{"compound": "amorphous Al2O3 surface with an OH density of 7.2 nm⁻²", "system": "CF3C2H4SH adsorbed, surface cell area 1.11 nm²", "method": "r²SCAN+rVV10", "remark": "one patch of a glass that a learned potential made; the slab has a lower form", "shortest distance from the molecule's S to the surface's Al [Å]": 2.58, "shortest distance from the molecule's F to the surface's H [Å]": 2.10, "net Bader charge of the adsorbed molecule [e]": 0.01}